Calculations on an P-for-Si substitution at a Si dangling bond with three N back-bonds near the interface of Si3N4 on polar Al0.25Ga0.75N surfaces (5.1 Å into the amorphous Si3N4 from interface 2, the N face, (000-1), of Al0.25Ga0.75N against Si3N4) with HSE06 (remark: one site in one model; this method missed its lab check) yield an isotropic P-31 hyperfine coupling of the atom with the most spin at charge state +1 of 1641.2 MHz.

With PBEsol, we obtain for the band of the antisymmetric Ge-H stretch of GeH3 bonded to Si (2 modes per cell) at the reacting site after the step Ge2H6(g) → GeH3* + GeH3* (at the two atoms of one dimer (bare Si and bare Sn)) on otherwise H-covered Si(001)-2×1 (2.4 nm² cell) (remark: not checked against measurements; the product may have lower forms; rough, from few k-points) a per-cell infrared absorption intensity summed over x and y in the surface plane of 290 km/mol.

Calculations on the etch reaction LiF(s) + 2 PEt3(g) → LiF(PEt3)2(g) of LiF (bulk) in Fm-3m with ωB97M-V//r²SCAN+rVV10 (remark: only r2SCAN+rVV10 has a lab check's verdict) yield a ΔE_overall per atom removed of 1.52 eV.

With r²SCAN+rVV10, we obtain for Ni_4 adsorbed on TMS-functionalized α-cristobalite SiO2(101) (2.4 O-TMS and 2.4 OH groups per nm²) (lowest form found, unreacted with the surface) (remark: this method missed its lab check; may include a change of the surface itself; an atom lies within the surface; rests on an intact structure that is metastable against reacting with the surface) an Eb/n relative to isolated adatoms (positive = attractive) of 1.00 eV, an energy cost of splitting off one atom as an isolated adatom of 1.58 eV, an E/atom above the bulk metal of 2.31 eV, an average binding energy per atom of the supported cluster, free-atom reference (positive = bound) of 2.54 eV and a reaction energy for dissociation into adsorbed fragments of 2 and 2 atoms of 2.64 eV.

Calculations on a Ga atom (with a share of the trapped electrons; neighbours O at 1.89 and 1.95 Å; H at 1.62 Å; nearest metal In at 2.61 Å; 1.59 Å from the defect) at an O vacancy with one H 2.6 Å away (charge -1; as H on metal; the missing O was bonded to 1 In, 1 Ga and 1 Zn; the metals nearest to the vacant site are In at 1.5 Å, Ga at 1.6 Å, Ga at 2.6 Å, Ga at 3.5 Å and Ga at 3.6 Å) in amorphous form of InGaZnO4 with HSE06 ΔSCF on r²SCAN geometries (remark: not checked against measurements; a learned potential made the glass; the structure isn't a minimum in HSE06; metals trap two of the electrons, and in HSE06 such forms are almost never as stable as charge +1; without the cell's charged background, about 0.2 eV higher per unit of positive charge) yield a ΔEB(Ga 2p) with respect to the pristine-film Ga average of -0.58 eV.

Calculations on F at the coincidence interface of Cu(111) with two sheets of graphene (one solute atom per 0.66 nm², matched at 12:13 surface cells, rotated by 16.1°, graphene strained by -1.5% and -1.5%) with r²SCAN+rVV10 (remark: not checked against measurements; an idealized interface, with no sites tried inside the graphene) yield an E_seg,min (from a bulk Cu substitutional site, negative if bound) of -2.08 eV.

Calculations on N interstitial at a prismatic ⟨a⟩ edge dislocation in titanium (Ti) in No. 194 (Burgers vector 1/3⟨11-20⟩, line along [0001], glide plane (1-100), one defect per 9.2 Å of line) with RPBE on PBEsol geometries (remark: the same calculation in r2SCAN missed its lab check in other metals) yield a binding energy to the dislocation (positive = attractive) of 0.09 eV.

With rev-vdW-DF2, we obtain for N(CH3)3* → CH3N(CH2)CH3* + H* on Al/Cu-terminated η2-CuAl(001) (axes b < c < a) (remark: this method missed its lab check) an activation barrier relative to the adsorbed reactant of 1.50 eV and a transition-state energy referenced to the vapor-phase reactant of 0.26 eV.

Calculations on a P interstitial (P_{i}) in tantalum metal (Ta) in No. 229 (most stable site, P next to 6 Ta) with r2SCAN yield a nearest P–Ta separation of 2.26 Å and a distance between the P atom and the closest Ta site of the perfect lattice of 1.65 Å.

Calculations on a bilayer of SnSSe (S-Sn-Se from the bottom) on GaSe in AbbA CaB stacking (sites lettered from the bottom, anions in capitals, strained to a common lattice) with rev-vdW-DF2 (remark: not checked against measurements) yield a valence band edge referenced to the upper vacuum level of -5.674 eV and a conduction band edge with respect to the vacuum level above the slab of -5.379 eV.

Calculations on an N atom (bonded to N and C) of intact adsorbed benzotriazole on bare TiO2 anatase (101) surface (coverage 0.86 per nm²) with PBEsol ΔSCF on r²SCAN+rVV10 geometries (remark: its lab check passed, but had no case like this) yield a BE(N 1s) relative to E_vac of the surface prior to adsorption (single-line experimental calibration) of 405.00 eV.

With optB88-vdW on rev-vdW-DF2 geometries, we obtain for an ordered monolayer of the carboxylic acid C7H5F9O2 (R-COOH → RCOO* + ½ H2, R = 1H,1H,2H,2H-perfluorohexyl) on bare Pt(111) surface (2.5 molecules per nm², 1 per cell) (remark: not checked against measurements; noisy by about 0.05 eV) a work function Φ of the uncoated substrate of 5.98 eV.